HSE06 predicts that AlSbO4 (space group P2/c) has a computed band gap of 4.32 eV.

HSE06 predicts that BrCl3LaTl (space group #26) has a computed band gap of 4.34 eV.